## InBiTl2S4 [R-3m]
PBEsol, on the structure from r2SCAN, of the electrons alone, at long wavelengths results
index of refraction (GGA-PBEsol): 3.561
optical birefringence from the PBEsol functional: 0.281

## Mn7Sb2S10 [C2/m]
PBEsol, on the structure from r2SCAN+rVV10, of the electrons alone, at long wavelengths results
index of refraction (GGA-PBEsol): 3.952
optical birefringence from the PBEsol functional: 0.673